Simulation summary

freestanding Hf0.5Zr0.5O2 membrane with (101) faces and 2 cation layers, derived from the tetragonal P42/nmc polymorph, indexing cell: 3.6 × 3.6 × 5.2 Å, cation order: alternating Hf/Zr planes, H2O coverage: 4 per 45 Å² cell on each face; r²SCAN+rVV10 (remark: the same calculation in HSE06 missed its lab check; sensitive to the arrangement of H; the k-mesh can miss a band edge); ionisation energy (from the bulk band edge, mean of both faces): 5.97 eV
a free-standing (101) film of 6 cation layers cut from polar orthorhombic (Pmn21) HfO2, indexed on a 3.4 × 5.1 × 3.8 Å cell, 1×2 cell, with 1 × (O²⁻ added on the positive face and O²⁻ taken off on the negative face) per 52 Å² cell; HSE06 on r²SCAN+rVV10 geometries (remark: not checked against measurements; it may have no barrier to the lower form; only metastable; the k-mesh can miss a band edge); ionisation energy (polarization's positive face): 8.58 eV; ionisation energy (polarization's negative face): 7.94 eV; electron affinity (polarization's positive face): 3.96 eV; electron affinity (polarization's negative face): 3.32 eV; calculated band gap (counting any surface states): 4.62 eV
unsupported (111) nanosheet comprising 4 cationic layers of orthorhombic Pbcn-ZrO2, indexed with a = 5.0 Å, b = 5.6 Å, c = 5.2 Å, no adsorbates; one-shot HSE06 on r²SCAN+rVV10 orbitals and geometries (remark: this method missed its lab check; the Pbcn crystal isn't quite a minimum; it may have no barrier to the lower form; only metastable; the k-mesh can miss a band edge); ionisation energy (from the bulk band edge, mean of both faces): 8.27 eV